{"compound": "PtNi2", "space_group": "P21/m", "system": "spins ferromagnetic", "method": "LDA", "total magnetic moment per atom [Bohr magnetons per atom]": 0.5}
{"compound": "Fe1 Nb1", "space_group": "Cmmm", "method": "r2SCAN", "remark": "not the ground state", "total magnetic moment per atom [Bohr magnetons per atom]": 0.9}